First-principles data

Crystal, Symmetry, Case, Functional, Remark, Result
Co₂Ni₄In₂BC, "I4/mmm, #139", -, optB88-vdW, -, net magnetic moment 0.11 μB/atom
Ti₃MoW₂Ge₂Si, "Amm2, #38", -, WC, doubtful: it includes the strain energy of another functional's geometry, energy of mixing from Ti3Mo3Ge2Si and Ti3W3Ge2Si in the P-62m structure -1.290 meV/atom
MgY₃O, "Pm3̄m, #221", lattice fixed to that of MgSc₃O, DFT (PBEsol), -, density of states within about 0.2 eV of the Fermi level 0.562 states/eV per atom
LiSi₂P₃, "Imm2, #44", "[001], [100] shear strain component = +2.25%", SOGGA11-X, -, computed band gap 2.63 eV
Ag₂GaBSSe₃, "P1, #1", +1% isotropic strain within the (001) plane, DFT (PBEsol), doubtful, mean electronic relative permittivity 9.172; long-wavelength refractive index (mean over directions) 3.029
L10 AuCu, "P4/mmm, #123", -, N12, without LO-TO splitting, highest zone-center phonon frequency 199 cm-1
NbAg5, P4/mmm, -, DFT-LDA, -, density of states within about 0.2 eV of the Fermi level 0.510 states/eV per atom
SrTaN2, R-3m, -, r2SCAN meta-GGA, -, lowest optical phonon at the zone centre (negative if imaginary) 106.9 cm⁻¹